Simulation summary

| compound | space group | case | functional | remark | maximum zone-center phonon frequency (no LO-TO splitting) [cm⁻¹] |
|---|---|---|---|---|---|
| HgCd3Se4 | P-43m | - | Stillinger-Weber (force field) | without LO-TO splitting | 252 |
| orthorhombic Au<sub>2</sub>CuNiSn<sub>2</sub> | No. 71 | at 4 gigapascals | DFT (PBEsol) | without LO-TO splitting | 206 |
| trigonal CuNiP<sub>2</sub> | No. 164 | - | HSE06 hybrid DFT | without LO-TO splitting | 346 |
| orthorhombic Ag<sub>2</sub>CuIn | No. 25 | - | MACE-MPA-0 (machine-learned potential) | doubtful: it relaxed to a cell whose proportions differ from the given one's by over 8%; without LO-TO splitting | 144 |